First-principles data

at 0 K, r2SCAN+rVV10 run on NaY(SeO₃)₂ (R3) finished: largest clamped Pockels coefficient r = 4.70 pm/V, largest clamped n³r = 27.9 pm/V, clamped n³r over the permittivity along the field in the best direction = 2.60 pm/V